According to optB86b-vdW on r2SCAN geometries, dissolved Y in RuTi (Pm-3m, #221) (rich limits from the elemental reference phases or the onset of spontaneous vacancy formation, neglecting secondary compound phases) (remark: the same calculation in r2SCAN missed its lab check; may not be converged with the cell's size; this route is in doubt) has an equilibrium activation energy for diffusion by the Ru vacancy mechanism, relative to its most stable site (Ru-rich limit) of 9.91 eV and an equilibrium activation energy for diffusion by the Ru vacancy mechanism, relative to its most stable site (Ti-rich limit) of 5.32 eV.